Calculated properties

KNbO3 (space group P4mm), +2% uniaxial strain along [001] by r2SCAN+D3(BJ)-ATM → strain energy per atom 1.669 meV/atom, σ_uniaxial (tensile > 0) 1.907 GPa
SrGa₂H₆ (space group R3m), constrained to the RaGa₂H₆ lattice by LDA+SOC → calculated band gap 1.86 eV